DFT results

With BEEF-vdW, we obtain for Cs₂PtCl₄IBr in I4mm a calculated direct band gap of 1.369 eV.

With LDA, we obtain for Cu2GaAlO4 in P-3m1 (+1.6% biaxial strain in the (0001) plane, other dimensions held) a calculated direct band gap of 1.983 eV.

Calculations on Ar in Im-3m (at 2 GPa) with SCAN0 yield a calculated direct band gap of 11.74 eV. Experimentally, Ar (solid, Fm-3m) at ambient pressure has a band gap of 14.17 eV (Wannier exciton series limit, exciton absorption spectra).

Calculations on C₅FeSe₅ in C2/c with MS-PBEl yield a calculated direct band gap of 1.874 eV.

Calculations on Pb₂Zr₃O₈ in C2/m (+1% (010) biaxial strain) with r²SCAN yield a calculated direct band gap of 3.719 eV.

Calculations on LiGeN in Pnma with HSE yield a calculated direct band gap of 3.604 eV.

With r2SCAN+D3(BJ), we obtain for Nb₃TeI₇ in P3m1 a calculated direct band gap of 0.628 eV.

Calculations on Na₃NiO₂ in P4₂/mnm (collinear AFM, moments changing sign from one (001) plane to the next) with HSE (remark: doubtful) yield a calculated direct band gap of 3.251 eV.

With AK13, we obtain for InGa₅Te₃Se₃ in Cm (0.5 GPa) a calculated direct band gap of 1.763 eV.

Calculations on C₄H₆O₂ in P2₁/c (3 GPa) with evGW0@r2SCAN yield a calculated direct band gap of 8.908 eV.

With DD-RSH-CAM, we obtain for CaF₂ in P6₃/mmc a calculated direct band gap of 11.71 eV. As measured, CaF2 (fluorite, Fm-3m) has a smallest direct gap of 11.7 eV (single crystal, Γ15-Γ1 interband transition, above exciton peak, reflection spectra).

With PBE0, we obtain for Y₃GaSe₄S₂ in P1 (+3.6% (001) biaxial strain) a calculated direct band gap of 3.228 eV.

Calculations on CsGaTe2 in Ama2 with mBJ yield a calculated direct band gap of 2.339 eV.

With HSE, we obtain for RbYIn₂I₆ in R3 a calculated direct band gap of 3.341 eV and a directional harmonic mean hole mass ⟨1/mh*⟩⁻¹ of 0.837 m_e.

With N12, we obtain for 8H-ZnS (under biaxial strain of +2.4% in the (112̄0) plane, other dimensions fixed) a calculated direct band gap of 2.141 eV. Experimentally, unstrained ZnS (8H, P63mc) has a band gap of 3.83 eV.

Calculations on C3H3BrN2S3 in P21/m with r2SCAN+rVV10 yield a calculated direct band gap of 1.705 eV.